First-principles data

crystal; space group; functional; result
Ag(C6H6N4)(PF6); P-1; r2SCAN+rVV10; "elastic constant C44 10.6 GPa; elastic constant C55 8.4 GPa; elastic constant C66 35.3 GPa; elastic constant C14 5.3 GPa; elastic constant C15 0.1 GPa; elastic constant C16 -36.4 GPa"
Ca2CuTaO6; P21/m; DFT-r2SCAN; electronic density of states at the Fermi level N(E_F) 0.055 per eV per atom